Crystal	Space group	Case	Functional	Remark	Result
MgAg2In	Fm-3m	r2SCAN structure	r²SCAN + Boltzmann transport with a constant mean free path	this method missed its lab check; the lattice has imaginary phonons at 295 K in one or more functionals	low-field ordinary Hall constant at 295 K (positive if hole-like) 2.35 ×10⁻¹⁰ m³/C
gas-phase reaction Hf(NMe2)(OH)3 → Hf(NMe2)(OH)2 + OH	-	-	a collision-limit estimate on ωB97M-V//PBE0-D3(BJ)	not checked against measurements	upper bound on log10(k∞/s⁻¹) at 200 °C -42.7; upper bound on log10(k∞/s⁻¹) at 300 °C -32.3; upper bound on log10(k∞/s⁻¹) at 400 °C -25.1
reaction Al(hfac)* → Al* + hfac* on Ru(0001)	-	hfac: hexafluoroacetylacetonate	r²SCAN+rVV10//rev-vdW-DF2	this method puts whole depositions too far uphill	reaction energy relative to isolated adsorbed species, without coadsorbate interactions 1.14 eV
Al(CH3)3I(a) → Al(CH3)3(a) + I(a) on the Mo(111) facet	-	-	optB88-vdW//rev-vdW-DF2	this method puts whole depositions too far uphill	reaction energy relative to isolated adsorbed species, without coadsorbate interactions -1.97 eV